Within r2SCAN, the C_O–v_O center in bixbyite In2O3 in Ia-3 (remark: C_O–v_O(+8) may not be converged; C_O–v_O(+6) may not be converged; the host may rearrange around C_O–v_O(+8)) is found to have a transition level above valence band (+8/+6) of -0.13 eV.
Within r2SCAN, the (01-12) surface of FeRh4Si2 in R-3m (ending in half a plane of Fe over 2 Rh) is found to have a surface energy of 2.08 J/m².